DFT results

Task: estimate the HSE06 hybrid DFT result for Ca5P8 (C2/m).
Answer: shortest distance from P to its first shell of neighbours 2.145 Å and longest distance from P to its first shell of neighbours 2.294 Å